SnCSe4 (space group C2/m) by GGA-PBEsol → first-shell ⟨d⟩ at the Se site 2.142 Å
Hg2ZnSe3 (space group C2) by GGA-PBE → first-shell ⟨d⟩ at the Se site 2.524 Å
InAl2GaSe6 (space group Cm) by GGA-PBE → first-shell ⟨d⟩ at the Se site 2.465 Å
SnGeGaSb3Se8 (space group Pm) by PBE+D3(BJ) → first-shell ⟨d⟩ at the Se site 2.909 Å
ordered Sn0.5Si0.5Se2 (space group P2) by GGA-PBE → first-shell ⟨d⟩ at the Se site 2.388 Å